crystal  symmetry  case  theory  result
tetragonal ZrCuGe₂  #129  -  DFT (LDA)  volume per atom 16 A^3/atom
monoclinic SrOBr  #12  in the unit cell of CaOBr  MACE-MPA-0+D3(BJ) (machine-learned potential)  min. optical phonon freq. at Γ (imag. as negative) 62.76 cm^-1